First-principles data

PbTe, film, in (11-20) orientation,, with a thickness of about 11 Å / LDA / electron work function: 4.62 eV
FLaSe (space group P6_3/mmc), (11-20) surface plane, t_film = 8.4 Å / r2SCAN / average nearest-neighbor distance: 2.573 Å / slab thickness between the outermost nuclei: 6.748 Å / shortest interatomic distance: 2.257 Å
CaScSe2 (space group P4/mmm), Na_Ca center, substituted fraction x = 1/8 / r2SCAN / lattice constant a: 4.009 Å / cell length c: 5.667 Å / mean distance between the dopant and its 6 nearest neighbours: 2.821 Å / change in average atomic volume: -0.388 %
Y4SeS2 (space group R-3m), (10-11) surface, 16.6 Å film / r2SCAN+D3(BJ) / surface energy σ: 1.31 J/m²